Computed values

anatase TiO2 with 1 Be for Ti and 1 O vacancy in 16 formula units, lowest arrangement found, stress-free, space group P1 by r2SCAN+rVV10 (remark: not checked against measurements) -> effective coordination number of Be 3, largest displacement of Be from its ideal site 0.78 Å, largest displacement of O from its ideal site 0.45 Å
4H-silicon carbide, As-on-Si substitution, 4H polytype, +1 charge state, Si site with 4 C neighbors at 1.88–1.89 Å by r2SCAN (remark: such values missed their lab check) -> initial-state C 1s binding-energy shift from the perfect crystal (mean over 4 atoms 1.9 Å from the defect's centre) 1.24 eV, initial-state C 1s binding-energy shift from the perfect crystal (one atom 3.1 Å from the defect's centre) 0.48 eV